First-principles data

KNd2NbO6 in C2/m was studied in DFT-r2SCAN, where its specific heat capacity at constant volume c<sub>V</sub> (T = 298 K) equals 0.388 J/g·K.
4H-zinc sulphide was studied in DFT-r2SCAN, where its specific heat capacity at constant volume c<sub>V</sub> (T = 298 K) equals 0.461 J/g·K.
monoclinic CuSe<sub>2</sub>O<sub>5</sub> (copper diselenite) in C2/c was studied in r2SCAN+rVV10, where its specific heat capacity at constant volume c<sub>V</sub> (T = 298 K) equals 0.503 J/g·K.
Within r2SCAN+rVV10, Bi4GeTe6S in P-3m1 is found to have a specific heat capacity at constant volume c<sub>V</sub> (T = 298 K) of 0.172 J/g·K.
Within r2SCAN+rVV10, Sr4SnTe5 in I4 is found to have a specific heat capacity at constant volume c<sub>V</sub> (T = 298 K) of 0.221 J/g·K.
Sc2S3-type lutetium(III) selenide was studied in r2SCAN+rVV10, where its specific heat capacity at constant volume c<sub>V</sub> (T = 298 K) equals 0.205 J/g·K.
Within DFT-r2SCAN, monoclinic TiNaKO<sub>3</sub> in C2/c is found to have a specific heat capacity at constant volume c<sub>V</sub> (T = 298 K) of 0.756 J/g·K.
monoclinic RuSbS in P2<sub>1</sub>/c was studied in DFT-r2SCAN, where its specific heat capacity at constant volume c<sub>V</sub> (T = 298 K) equals 0.262 J/g·K.